Computed values

When Mn substituting for Cd (site 4 of 7) in Cd7SSe2Te4 (space group Cm) (1 in 14) is calculated with r²SCAN, the net spin moment of the cell is 5 μB and the largest spin moment on one atom is 4.446 μB. When a Ti atom occupying an In lattice site in rhombohedral Al2GaInO6 (space group R-3) (sublattice concentration 1/4) is calculated with PBEsol+SOC, the net spin moment of the cell is 0.948 μB, the largest spin moment on one atom is 0.795 μB and the largest orbital moment on one atom, in size is 0.167 μB. When a neutral vacant Al site in monoclinic AlGaIn2P4 (space group Pc) (32 atoms per supercell) is calculated with PBEsol (remark: doubtful: the moment doesn't fit the electron count, so bands are partly filled on this k-mesh), the net spin moment of the cell is 0.638 μB and the largest spin moment on one atom is 0.044 μB. When a neutral vacant Ge site in α-cristobalite germanium dioxide (24 atoms per supercell) is calculated with PBEsol+SOC, the net spin moment of the cell is 4 μB, the largest spin moment on one atom is 0.794 μB and the largest orbital moment on one atom, in size is 0.001 μB.